{"compound": "GeSiC2", "space_group": "P3m1", "system": "+3.6% biaxial strain in the (11-20) plane", "method": "GW (G0W0 from PBE)", "theoretical band gap [eV]": 2.6}
{"compound": "Cr3P", "space_group": "I-4", "method": "GGA-PBE", "remark": "doubtful", "lattice constant a [Å]": 9.089, "lattice constant c [Å]": 4.490, "density [g/cm³]": 6.696, "mean distance to the nearest neighbour [Å]": 2.304, "shortest distance from Cr to its first shell of neighbours [Å]": 2.295, "longest distance from Cr to its first shell of neighbours [Å]": 2.923, "experiment": "a = 9.15, c = 4.57 Å (Fe3P type), density 6.501 g/cm³ (X-ray)"}
{"compound": "ordered PbCd1.5Zn0.5Se3", "space_group": "P4/mmm, #123", "system": "pressure: 0.5 GPa", "method": "optB88-vdW", "theoretical band gap [eV]": 0.0}
{"compound": "ordered Hf0.5Ti0.5RuO4", "space_group": "P2/m, #10", "system": "[100] axis strained by +2.4%, remaining dimensions unchanged", "method": "PET-OMAD-S (machine-learned potential)", "energy relative to the unstrained cell [meV/atom]": 4.992, "uniaxial stress, positive in tension [GPa]": 6.143}
{"compound": "ordered WGe0.5Si0.5O4", "space_group": "Cmm2, #35", "method": "optB86b-vdW", "formation energy [eV/atom]": -2.1}
{"compound": "BiMnO6Sr2", "space_group": "Fm-3m, #225", "method": "PBE+U", "lattice constant a [Å]": 8.207}
{"compound": "ordered AlAs0.5Sb0.5", "space_group": "F-43m, #216", "system": "(001) biaxial strain, ε = -0.5%", "method": "HSE06@PBE", "theoretical smallest direct gap [eV]": 1.144}
{"compound": "tungsten diselenide (WSe2)", "system": "2D sheet", "method": "HSE", "ionization energy [eV]": 5.5}
{"compound": "rh-indium(III) oxide", "system": "under +1.5% shear between [1-100] and [0001]", "method": "r²SCAN", "mean electron effective mass [m_e]": 0.19, "experiment": "unstrained In2O3 (cubic, Ia-3): electron mass 0.3 m_e"}
{"compound": "Co5Fe8Ni3", "space_group": "P2/m, #10", "system": "(001) biaxial strain, ε = +1.6%", "method": "GGA-PBE", "longest distance from Co to its first shell of neighbours [Å]": 3.118, "strain normal to the (001) plane [%]": -1.692}
{"compound": "Cd8S3Se5", "space_group": "C2/m", "method": "PET-MAD-S 1.6 (machine-learned potential)", "formation energy [eV/atom]": -0.7}
{"compound": "AgAl", "space_group": "R-3m, #166", "system": "(0001) biaxial strain, ε = +2.4%", "method": "DFT-LDA", "volume [Å³/atom]": 16}